Computed values

SbSBr [No. 62] was studied in HSE06@PBE, where its calculated smallest direct gap equals 2.553 eV. In experiments on it, the optical gap is 2.2 eV (approximate, light absorption).
NiAs-type NiSb (+2% biaxial strain in the (0001) plane) was studied in r2SCAN (remark: without LO-TO splitting), where its highest zone-center phonon equals 267 cm⁻¹.
Within GW (G0W0 from PBE), HfSe₂ [No. 137] is found to have a calculated band gap of 0.53 eV. In the lab, HfSe2 (P-3m1) shows a band gap of 1.13 eV (n-type).
Within PBEsol, TiHfPb₂O₆ [No. 123] is found to have a hole mass (harmonic mean over directions) of 0.423 m_e.